Simulation summary

HSE03 gives the CaFeO2Cl (100) surface (C2/m) (film 18.7 angstroms in thickness) (remark: not the ground state) a net magnetization of 0.90 Bohr magnetons per atom.
PBEsol+SOC gives terbium hexaboride (TbB6) (Pm-3m) a net magnetization of 0.80 Bohr magnetons per atom.
rVV10 gives L12 Fe3Ni a net magnetization of 1.48 Bohr magnetons per atom.
TM predicts that the FePt5 (101) surface (P4/mmm) (film 8.0 angstroms in thickness) has a net magnetization of 0.65 Bohr magnetons per atom.